Simulation summary

| Crystal | Symmetry | System | Theory | Remark | Result |
|---|---|---|---|---|---|
| SnGe3Se4 | Pm | +2% uniaxial strain along [100] | r²SCAN | doubtful | electron effective mass 0.23 m_e |
| Al2SeS | - | 2D sheet | PBEsol | - | computed band gap 1.99 eV |
| CdZnSeTe | R3m | - | PET-MAD-S 1.6 (machine-learned potential) | - | lowest optical phonon at the zone centre (negative if imaginary) 40.57 cm⁻¹ |
| TaRu3 | Pm-3m | - | r²SCAN | - | volume 14.6 Å³/atom |
| SnHf2SiO8 | Cmm2 | - | r²SCAN+rVV10 | - | computed smallest direct gap 3.622 eV |
| In3GaS4 | - | sheet | HSE06@PBE | doubtful | electron affinity 4.43 eV |
| marcasite-type ruthenium diarsenide | Pnnm | under uniaxial strain of +0.5% in the [010] direction | PBEsol | without LO-TO splitting | highest zone-center phonon 304 cm-1 |
| Li6PAs | P-6m2 | +3% biaxial strain in the (10-10) plane | HSE06@PBE | - | computed smallest direct gap 2.308 eV |